Task: estimate the r2SCAN meta-GGA result for BaAgZn (space group P63/mmc).
Answer: mean atoms-in-molecules (AIM) charge on Ba 1.20 e, mean atoms-in-molecules (AIM) charge on Ag -0.86 e and mean atoms-in-molecules (AIM) charge on Zn -0.35 e

Task: estimate the r2SCAN+rVV10 result for beta-GaSe.
Answer: mean atoms-in-molecules (AIM) charge on Ga 0.73 e and mean atoms-in-molecules (AIM) charge on Se -0.73 e

Task: estimate the r2SCAN meta-GGA result for MgCo2NiC (space group P4/mmm).
Answer: mean atoms-in-molecules (AIM) charge on Mg 1.60 e, mean atoms-in-molecules (AIM) charge on Co -0.06 e, mean atoms-in-molecules (AIM) charge on Ni -0.22 e and mean atoms-in-molecules (AIM) charge on C -1.25 e

Q: What does r2SCAN meta-GGA give for Mg4Pd2Au3 (space group C2/m)?
A: The mean atoms-in-molecules (AIM) charge on Mg is 1.60 e, the mean atoms-in-molecules (AIM) charge on Pd is -1.12 e and the mean atoms-in-molecules (AIM) charge on Au is -1.39 e.

Q: What does r2SCAN meta-GGA give for LaYCu (space group I4mm)?
A: The mean atoms-in-molecules (AIM) charge on La is 0.67 e, the mean atoms-in-molecules (AIM) charge on Y is 1.01 e and the mean atoms-in-molecules (AIM) charge on Cu is -1.68 e.

Task: estimate the r2SCAN+U result for ZnCoRhO4 (space group Imma).
Answer: mean atoms-in-molecules (AIM) charge on Zn 1.34 e, mean atoms-in-molecules (AIM) charge on Co 1.51 e, mean atoms-in-molecules (AIM) charge on Rh 1.37 e and mean atoms-in-molecules (AIM) charge on O -1.05 e

Q: What does r2SCAN meta-GGA give for La2Ag5Zn3 (space group Ibam)?
A: The mean atoms-in-molecules (AIM) charge on La is 1.51 e, the mean atoms-in-molecules (AIM) charge on Ag is -0.57 e and the mean atoms-in-molecules (AIM) charge on Zn is -0.06 e.

Q: What does r2SCAN meta-GGA give for Zr12AgIn3 (space group P4/mmm)?
A: The mean atoms-in-molecules (AIM) charge on Zr is 0.52 e, the mean atoms-in-molecules (AIM) charge on Ag is -1.72 e and the mean atoms-in-molecules (AIM) charge on In is -1.50 e.

Q: What does r2SCAN meta-GGA give for CsRh(HF2)F4 (space group P-1)?
A: The mean atoms-in-molecules (AIM) charge on Cs is 0.96 e, the mean atoms-in-molecules (AIM) charge on Rh is 2.01 e, the mean atoms-in-molecules (AIM) charge on H is 0.74 e and the mean atoms-in-molecules (AIM) charge on F is -0.62 e.

Task: estimate the r2SCAN meta-GGA result for Be2Am2SiO7 (space group P-421m).
Answer: mean atoms-in-molecules (AIM) charge on Be 1.76 e, mean atoms-in-molecules (AIM) charge on Am 2.14 e, mean atoms-in-molecules (AIM) charge on Si 3.32 e and mean atoms-in-molecules (AIM) charge on O -1.59 e

Task: estimate the r2SCAN meta-GGA result for Mg3PdPt2 (space group P4/mmm).
Answer: mean atoms-in-molecules (AIM) charge on Mg 1.61 e, mean atoms-in-molecules (AIM) charge on Pd -1.46 e and mean atoms-in-molecules (AIM) charge on Pt -1.68 e

Q: What does r2SCAN meta-GGA give for GdY2Pd3In3 (space group Amm2)?
A: The mean atoms-in-molecules (AIM) charge on Gd is 1.52 e, the mean atoms-in-molecules (AIM) charge on Y is 1.68 e, the mean atoms-in-molecules (AIM) charge on Pd is -1.40 e and the mean atoms-in-molecules (AIM) charge on In is -0.23 e.

Task: estimate the r2SCAN meta-GGA result for Rb2K2IrO4 (space group C2/m).
Answer: mean atoms-in-molecules (AIM) charge on Rb 0.82 e, mean atoms-in-molecules (AIM) charge on K 0.82 e, mean atoms-in-molecules (AIM) charge on Ir 1.34 e and mean atoms-in-molecules (AIM) charge on O -1.16 e

Task: estimate the r2SCAN meta-GGA result for CuZn11Ga17 (space group Cm).
Answer: mean atoms-in-molecules (AIM) charge on Cu -0.22 e, mean atoms-in-molecules (AIM) charge on Zn -0.01 e and mean atoms-in-molecules (AIM) charge on Ga 0.02 e

Task: estimate the r2SCAN meta-GGA result for Rb2SiTe3O12 (space group R-3m).
Answer: mean atoms-in-molecules (AIM) charge on Rb 0.91 e, mean atoms-in-molecules (AIM) charge on Si 3.35 e, mean atoms-in-molecules (AIM) charge on Te 3.51 e and mean atoms-in-molecules (AIM) charge on O -1.31 e

Task: estimate the r2SCAN+rVV10 result for Bi8Se3 (space group R-3m).
Answer: mean atoms-in-molecules (AIM) charge on Bi 0.29 e and mean atoms-in-molecules (AIM) charge on Se -0.78 e

Q: What does r2SCAN meta-GGA give for FeNi5 (space group C2/m)?
A: The mean atoms-in-molecules (AIM) charge on Fe is 0.43 e and the mean atoms-in-molecules (AIM) charge on Ni is -0.09 e.

Q: What does r2SCAN meta-GGA give for BaCaMg17 (space group R3m)?
A: The mean atoms-in-molecules (AIM) charge on Ba is 1.03 e and the mean atoms-in-molecules (AIM) charge on Ca is 1.34 e.

Task: estimate the r2SCAN meta-GGA result for CaRh3As2 (space group C2/m).
Answer: mean atoms-in-molecules (AIM) charge on Ca 1.42 e, mean atoms-in-molecules (AIM) charge on Rh -0.32 e and mean atoms-in-molecules (AIM) charge on As -0.22 e

Q: What does r2SCAN meta-GGA give for Co2IrGa (space group F-43m)?
A: The mean atoms-in-molecules (AIM) charge on Co is 0.27 e, the mean atoms-in-molecules (AIM) charge on Ir is -1.14 e and the mean atoms-in-molecules (AIM) charge on Ga is 0.60 e.

Task: estimate the r2SCAN+U+rVV10 result for Rb2WBr6 (space group C2/m).
Answer: mean atoms-in-molecules (AIM) charge on Rb 0.87 e, mean atoms-in-molecules (AIM) charge on W 1.84 e and mean atoms-in-molecules (AIM) charge on Br -0.60 e

Task: estimate the r2SCAN meta-GGA result for Ho2InGe2 (space group P4/mbm).
Answer: mean atoms-in-molecules (AIM) charge on Ho 1.49 e, mean atoms-in-molecules (AIM) charge on In -0.35 e and mean atoms-in-molecules (AIM) charge on Ge -1.31 e

Task: estimate the r2SCAN+rVV10 result for C16H18NO3P (space group P-1).
Answer: mean atoms-in-molecules (AIM) charge on C 0.06 e, mean atoms-in-molecules (AIM) charge on H 0.07 e, mean atoms-in-molecules (AIM) charge on P 3.80 e, mean atoms-in-molecules (AIM) charge on O -1.45 e and mean atoms-in-molecules (AIM) charge on N -1.64 e

Task: estimate the r2SCAN+rVV10 result for Cs3La2AcSe6 (space group C2/m).
Answer: mean atoms-in-molecules (AIM) charge on Cs 0.78 e, mean atoms-in-molecules (AIM) charge on La 1.87 e, mean atoms-in-molecules (AIM) charge on Ac 2.00 e and mean atoms-in-molecules (AIM) charge on Se -1.34 e

Task: estimate the r2SCAN meta-GGA result for LaPdBN (space group P4/nmm).
Answer: mean atoms-in-molecules (AIM) charge on La 1.72 e, mean atoms-in-molecules (AIM) charge on Pd -0.42 e, mean atoms-in-molecules (AIM) charge on B 0.80 e and mean atoms-in-molecules (AIM) charge on N -2.10 e

Task: estimate the r2SCAN+rVV10 result for Cs2NaAsBr6 (space group Fm-3m).
Answer: mean atoms-in-molecules (AIM) charge on Cs 0.86 e, mean atoms-in-molecules (AIM) charge on Na 0.87 e, mean atoms-in-molecules (AIM) charge on As 1.10 e and mean atoms-in-molecules (AIM) charge on Br -0.62 e

Q: What does r2SCAN meta-GGA give for RhPd8Zn2 (space group C2/m)?
A: The mean atoms-in-molecules (AIM) charge on Rh is -0.06 e, the mean atoms-in-molecules (AIM) charge on Pd is -0.14 e and the mean atoms-in-molecules (AIM) charge on Zn is 0.57 e.

Task: estimate the r2SCAN meta-GGA result for Cu4Al (space group P213).
Answer: mean atoms-in-molecules (AIM) charge on Cu -0.43 e and mean atoms-in-molecules (AIM) charge on Al 1.72 e

Q: What does r2SCAN meta-GGA give for Ta2Ru3Ge (space group P4/mmm)?
A: The mean atoms-in-molecules (AIM) charge on Ta is 1.22 e, the mean atoms-in-molecules (AIM) charge on Ru is -0.91 e and the mean atoms-in-molecules (AIM) charge on Ge is 0.28 e.

Task: estimate the r2SCAN meta-GGA result for YNiIrGe2 (space group P4/nmm).
Answer: mean atoms-in-molecules (AIM) charge on Y 1.78 e, mean atoms-in-molecules (AIM) charge on Ni -0.63 e, mean atoms-in-molecules (AIM) charge on Ir -0.94 e and mean atoms-in-molecules (AIM) charge on Ge -0.10 e

Task: estimate the r2SCAN meta-GGA result for Sc4In5Al2 (space group P2/m).
Answer: mean atoms-in-molecules (AIM) charge on Sc 1.33 e, mean atoms-in-molecules (AIM) charge on In -0.79 e and mean atoms-in-molecules (AIM) charge on Al -0.70 e

Task: estimate the r2SCAN meta-GGA result for Hf4VIn3 (space group P4/mmm).
Answer: mean atoms-in-molecules (AIM) charge on Hf 0.67 e, mean atoms-in-molecules (AIM) charge on V -0.24 e and mean atoms-in-molecules (AIM) charge on In -0.81 e